- conversion of surface-bound Me-amd and CH₃CH₂OH into surface-bound HMe-amd and CH₃CH₂O on ruthenium (0001), HMe-amd: N,N'-dimethylacetamidine, Me-amd: N,N'-dimethylacetamidinate: rev-vdW-DF2 (remark: this method missed its lab check) activation energy relative to the separately adsorbed reactants 0.22 eV
- elementary step CH₂C(O)O* + O* → CHC(O)O* + OH* on Ir(111): rev-vdW-DF2 (remark: this method missed its lab check) activation energy relative to the separately adsorbed reactants 1.53 eV
- surface reaction hfac(ads) + HCOOH(ads) → Hhfac(ads) + HCOO(ads) on Rh(111), Hhfac: hexafluoroacetylacetone (enol), hfac: hexafluoroacetylacetonate: optB88-vdW//rev-vdW-DF2 (remark: the same calculation in rev-vdW-DF2 missed its lab check; a lower minimum lies just before the saddle; the top lies below the separated reactants or products) activation energy relative to the separately adsorbed reactants -0.06 eV
- reaction PhEt* + O* → cyclo[C(CHCH3)CHCHCHCHCH]* + OH* on Mo(321), PhEt: ethylbenzene: rev-vdW-DF2 (remark: this method missed its lab check) activation energy relative to the separately adsorbed reactants 1.14 eV